- ferric titanate [No. 63]: r2SCAN formation energy -2.27 eV/atom [experimental value: formation enthalpy -1753.5 kJ/mol (pseudobrookite, 298 K)]